Simulation summary

1. adsorbed MoO2Cl2 on a bare monoclinic HfO2 (001) surface, molecular adsorption, coverage 0.95 nm⁻²: r2SCAN+rVV10 (remark: partly dissociated, with a bond stretched by over 18%; the surface is metastable, as it has a lower form; at best metastable, as a reacted form is lower in r2SCAN+rVV10; a bond of the surface opens) shortest bond from adsorbate Cl to surface Hf 2.52 angstrom, shortest bond from adsorbate Mo to surface O 1.92 angstrom, shortest bond from adsorbate O to surface Hf 2.03 angstrom, largest change in Mo–Cl bond distance upon adsorption 0.418 angstrom, largest change in Mo–O bond distance upon adsorption 0.143 angstrom